Computed values

r2SCAN+SOC run on cubic CrNb3 (Fm-3m), Mn_Cr defect, 1 in every 8 substituted finished: D(E) averaged from about 0.4 eV below to about 0.4 eV above E_F = 1.204 states/eV per atom
DFT-r2SCAN run on monoclinic Cu4Y3Si4 (C2/m), Co_Cu defect, 1 in every 12 substituted finished: D(E) averaged from about 0.4 eV below to about 0.4 eV above E_F = 0.248 states/eV per atom, spin polarisation near the Fermi level = -7.41 %
DFT-r2SCAN run on MnNi2Al4 (R-3m), Cu substituting for Ni, 1 in 8 finished: D(E) averaged from about 0.4 eV below to about 0.4 eV above E_F = 0.437 states/eV per atom, spin polarisation near the Fermi level = -31.32 %, M_tot per cell = 10.19 μ_B, maximum spin magnetic moment on a single atom = 2.917 μ_B
DFT-HSE06 run on GeTiTe3, neutral Te-on-Ti antisite in a sheet, 30-atom cell finished: D(E) averaged from about 0.4 eV below to about 0.4 eV above E_F = 0.066 states/eV per atom, spin polarisation near the Fermi level = 35.16 %, M_tot per cell = 6 μ_B, maximum spin magnetic moment on a single atom = 1.414 μ_B
DFT-PBEsol run on IrPd3Ge2Si2 (Pm), Sn substituting for Ge (site 1 of 2), 1 in 8 finished: D(E) averaged from about 0.4 eV below to about 0.4 eV above E_F = 0.256 states/eV per atom
DFT-r2SCAN run on La8P4S3 (C2/m) finished: D(E) averaged from about 0.4 eV below to about 0.4 eV above E_F = 0.541 states/eV per atom, G_VRH = 40.82 GPa, VRH-averaged elastic modulus E = 102.6 GPa, Poisson's ratio from the Hill-averaged bulk and shear moduli = 0.257, longitudinal wave velocity of the polycrystalline aggregate = 4.904 km s⁻¹, v_t (polycrystal) = 2.805 km s⁻¹
DFT-r2SCAN run on Ti3Te (P1), Se substituting for Te, 1 in 8 finished: D(E) averaged from about 0.4 eV below to about 0.4 eV above E_F = 0.805 states/eV per atom
DFT-PBEsol run on monoclinic W3V2N5 (Cm), neutral Va_V defect (site 1 of 2), 30 atoms/cell finished: D(E) averaged from about 0.4 eV below to about 0.4 eV above E_F = 0.345 states/eV per atom
r2SCAN+rVV10 run on trigonal In9AgNi5 (P31m) finished: D(E) averaged from about 0.4 eV below to about 0.4 eV above E_F = 0.287 states/eV per atom
DFT (LDA) run on YRuRh2C (Cmmm), Ir substituting for Rh, 1 in 12 finished: D(E) averaged from about 0.4 eV below to about 0.4 eV above E_F = 0.534 states/eV per atom
DFT (LDA) run on rhombohedral La8Ge3Se5 (R-3m), S_Se defect (site 1 of 3), 1 in every 10 substituted finished: D(E) averaged from about 0.4 eV below to about 0.4 eV above E_F = 0.304 states/eV per atom
DFT-PBEsol run on hexagonal Nb2Zr3Ge3 (P63/mcm), Sn_Ge defect, 1 in every 12 substituted finished: D(E) averaged from about 0.4 eV below to about 0.4 eV above E_F = 0.595 states/eV per atom
vdW-DF-cx run on cubic Cr2Ti (Fd-3m), Mo_Cr defect, 1 in every 16 substituted finished: D(E) averaged from about 0.4 eV below to about 0.4 eV above E_F = 0.686 states/eV per atom
DFT-r2SCAN run on orthorhombic Al2CuPd2Y3Mg (Amm2), neutral Cu_Pd defect, 36 atoms/cell finished: D(E) averaged from about 0.4 eV below to about 0.4 eV above E_F = 0.593 states/eV per atom
DFT-r2SCAN run on cubic NbFeSr2O6 (Fm-3m), Cd_Fe defect, 1 in every 4 substituted finished: D(E) averaged from about 0.4 eV below to about 0.4 eV above E_F = 0.134 states/eV per atom, spin polarisation near the Fermi level = 60.85 %, M_tot per cell = 14.35 μ_B, maximum spin magnetic moment on a single atom = 4.010 μ_B
DFT-PBEsol run on tetragonal Al6CuTa (P4/mmm), neutral v_Al defect (next to 8 Al and 4 Ta), 32 atoms/cell finished: D(E) averaged from about 0.4 eV below to about 0.4 eV above E_F = 0.493 states/eV per atom